- Al<sub>7</sub>Cu (space group #1), neutral V<sub>Al</sub> (next to 10 Al and 2 Cu), 32-atom cell: r²SCAN avg. 1NN radial relaxation around the defect (+ outward, − inward) -0.038 Å, maximum atomic displacement in the host lattice 0.255 Å
- CaAgF3 (space group R3c), neutral Ag-on-Ca antisite, 30-atom cell: r²SCAN avg. 1NN radial relaxation around the defect (+ outward, − inward) -0.007 Å, maximum atomic displacement in the host lattice 0.373 Å